Calculated properties

r2SCAN+rVV10 predicts that MgNiAs [F$\bar{4}$3m] has a cell volume per atom of 16 Å³/atom.
r²SCAN predicts that BaRu$_2$Sb$_2$ [I4/mmm] has a cell volume per atom of 25 Å³/atom.
r²SCAN predicts that YInS$_2$ [R$\bar{3}$m] has a hydrogenic acceptor binding energy of 4.1 meV, an effective Bohr radius of a hydrogenic acceptor of 43.4 angstrom, a donor level depth E$_C$ − E$_D$ (hydrogenic model) of 15.82 meV, a donor Bohr radius of 11.3 angstrom and a static dielectric constant for point-charge screening of 40.8.
r²SCAN gives Ti$_3$TaN$_2$ [Cmcm] a cell volume per atom of 13 Å³/atom.
r²SCAN predicts that Tm$_5$In$_3$ [P6$_3$/mcm] has a crystal elongation from the Wulff construction of 1, a degree of flatness of the equilibrium particle shape of 1.19, a Wulff area ratio A$_{hkl}$/A$_{total}$ for the dominant form of 25 %, a weighted surface energy of the Wulff shape of 1.15 J m-2, an equilibrium crystal shape (ECS) sphericity Ψ of 0.97 and a relative area of the {0001} form in the equilibrium morphology of 1 %.
Measurements on W2B (I4/mcm) find a formation enthalpy of -65.3 kJ/mol (tetragonal C16 CuAl2-type, 298 K). r²SCAN gives W$_2$B [I4/mcm] a formation energy per atom of -0.3 eV atom⁻¹.
r²SCAN predicts that the (120) facet of Ta$_2$FeOsAl$_2$ [P2$_1$/m] has a surface energy per unit area of 2.7 J m-2.
r2SCAN+D4 gives the (112) facet of Bi$_2$O$_2$Te [I4/mmm] a surface energy per unit area of 0.5 J m-2.
r2SCAN+U predicts that v$_{\mathrm{O}}^{×}$ in Na$_3$Al$_2$V$_3$O$_{12}$ [Ia$\bar{3}$d] has a total magnetic moment difference (cell with one vacancy minus perfect cell) of 2 μ_B.
PBEsol predicts that ReFeB$_4$ [Pmma] has a calculated density of 9.54 g/cc and a N(E$_F$) of 0.24 per eV per atom.
r2SCAN+rVV10 predicts that Li$_2$Ca$_6$Mg$_3$ZrS$_{12}$ [Cm] has a static dielectric constant for point-charge screening of 15.6.
r2SCAN+rVV10 gives Cs$_2$CaMgCl$_6$ [Fm$\bar{3}$m] a cell volume per atom of 28 Å³/atom.
r2SCANh predicts that ordered In$_{0.5}$Al$_{0.5}$Sb [P$\bar{4}$m2] has a cell volume per atom of 32 Å³/atom.
r2SCAN+U+rVV10 predicts that the (100) facet of Cu$_2$Ge$_3$O$_8$ [C2/m] has an E$_{vac}$ − E$_{VBM}$ of 6.9 eV.
r²SCAN gives Ce$_2$AlN$_3$ [C2/c] a G-modulus of 71 GPa and an elastic modulus of 180 GPa.
r2SCAN+rVV10 predicts that SbS [I4$_1$/a] has a net magnetization of 0.0 μ_B/atom.